Calculated properties

## Ga2AgAsSe2 (space group Cc), carriers: holes
hybrid DFT (HSE06) results
smallest principal hole effective mass (HSE06): 0.24 mₑ
HSE06 hole effective mass along the heaviest direction: 4.11 mₑ
assured HSE06 hole DOS effective mass: 0.69 mₑ
N_v*K* for holes (HSE06): 1.5
assured HSE06 complexity factor for holes: 1.5
minimum vertical separation between the two highest valence bands near the VBM (HSE06): 0.06 eV

## BeHg2Te3 (space group Cc), carriers: holes
hybrid DFT (HSE06) results
smallest principal hole effective mass (HSE06): 0.33 mₑ
HSE06 hole effective mass along the heaviest direction: 0.52 mₑ
assured HSE06 hole DOS effective mass: 0.48 mₑ
N_v*K* for holes (HSE06): 1.2
assured HSE06 complexity factor for holes: 1.2
minimum vertical separation between the two highest valence bands near the VBM (HSE06): 0.04 eV

## CdIn4As4Se (space group Cm), carriers: holes
hybrid DFT (HSE06) results
smallest principal hole effective mass (HSE06): 0.43 mₑ
HSE06 hole effective mass along the heaviest direction: 0.62 mₑ
assured HSE06 hole DOS effective mass: 0.54 mₑ
N_v*K* for holes (HSE06): 1.0
assured HSE06 complexity factor for holes: 1.0
minimum vertical separation between the two highest valence bands near the VBM (HSE06): 0.04 eV

## InNaS2 (space group R-3m), carriers: holes
hybrid DFT (HSE06) results
smallest principal hole effective mass (HSE06): 0.65 mₑ
HSE06 hole effective mass along the heaviest direction: 5.01 mₑ
hole density-of-states effective mass (HSE06): 5.02 mₑ
assured HSE06 hole DOS effective mass: 5.02 mₑ
N_v*K* for holes (HSE06): 12.8
assured HSE06 complexity factor for holes: 12.8

## AgCdAlTe3 (space group C2221), carriers: holes
hybrid DFT (HSE06) results
smallest principal hole effective mass (HSE06): 0.50 mₑ
HSE06 hole effective mass along the heaviest direction: 0.69 mₑ
assured HSE06 hole DOS effective mass: 0.54 mₑ
N_v*K* for holes (HSE06): 0.9
assured HSE06 complexity factor for holes: 0.9
minimum vertical separation between the two highest valence bands near the VBM (HSE06): 0.04 eV

## bismuth disulfide (space group C2/m), carriers: holes
hybrid DFT (HSE06) results
smallest principal hole effective mass (HSE06): 0.27 mₑ
HSE06 hole effective mass along the heaviest direction: 1.29 mₑ
assured HSE06 hole DOS effective mass: 0.65 mₑ
N_v*K* for holes (HSE06): 4.1
assured HSE06 complexity factor for holes: 1.4
minimum vertical separation between the two highest valence bands near the VBM (HSE06): 0.03 eV